Computed values

TaIr (space group P4/mmm) by DFT-PBEsol → formation energy -0.6 eV/atom
Zr2Co (space group I4/mmm) by DFT-r2SCAN → ρ 7.143 g/cm^3, average nearest-neighbor distance ⟨d_NN⟩ 2.795 angstrom, lattice constant a 3.223 angstrom, lattice parameter c 10.81 angstrom, average nearest-neighbor distance around Co (CN = 8) 2.795 angstrom
ordered PtIn0.5Ga0.5Si (space group P2_1/m), 2 + 2 superlattice by DFT-r2SCAN → ρ 9.881 g/cm^3, average nearest-neighbor distance ⟨d_NN⟩ 2.507 angstrom, lattice constant a 6.016 angstrom, lattice parameter b 4.205 angstrom, lattice parameter c 8.383 angstrom, lattice parameter β (conventional cell) 90.19 °
VFeNiPt (space group P4/mmm), 1 + 1 superlattice by rSCAN (remark: doubtful) → DOS near E_F (about ±0.4 eV) 0.618 states/eV per atom, spin polarization ratio near the Fermi energy -78.47 %, maximum local spin moment 2.739 μ_B
ordered Ga0.5Al0.5Se0.5S0.5, ultrathin sheet, two layers, turned 180°, Se over S by HSE06+D3 (remark: doubtful) → conduction band minimum below the vacuum level 3.2 eV
Ti4NiPt (space group P4/nmm), 2 + 2 superlattice by DFT-PBEsol → elastic-constant Debye temperature T_D 390.6 K
CaCo2Ga2 (space group Fddd) by DFT-HSE06 → formation energy 0.0 eV/atom
ordered GeS0.25Se0.75 (space group Pm) by rev-vdW-DF2 → harmonic average of the effective mass of holes over crystal directions 0.571 mₑ
Cu3AsS4 (space group P-43m) by DFT-r2SCAN → formation energy -0.3 eV/atom; vs expt.: Cu3AsS4 (phase not stated): formation enthalpy = -172.2 kJ/mol, or -0.2231 eV/atom (298 K, EMF)
MoNi3Cu2Pd2 (space group Pm), 2 + 2 superlattice by DFT-HSE06 (remark: doubtful: it includes the strain energy of another functional's geometry) → formation energy 0.2 eV/atom
Li2PbPH (space group Cmcm) by DFT-r2SCAN → cell volume per atom 16 Å³ per atom
Zr4RhCu (space group Cmmm) by DFT (LDA) → DOS near E_F (about ±0.4 eV) 0.692 states/eV per atom
RbKBa2P2 (space group P-4m2), 2 + 2 superlattice by DFT-HSE06 → formation energy -0.7 eV/atom
Zr2Fe (space group I4/mmm) by DFT (LDA) → DOS near E_F (about ±0.4 eV) 1.164 states/eV per atom, spin polarization ratio near the Fermi energy 0.24 %, maximum local spin moment 0.365 μ_B, E_MAE (easy axis > 0) 0.015 meV per atom, E_MCA/V (easy axis positive) 0.142 MJ/m³, μ_orb of the most magnetic element 0.015 μ_B
Ti3Zn (space group Pm-3m) by DFT-PBEsol → cell volume per atom 15 Å³ per atom
SrIrRhB2 (space group F222), 1 + 1 superlattice by DFT-r2SCAN → average nearest-neighbor distance around Rh (CN = 4) 2.143 angstrom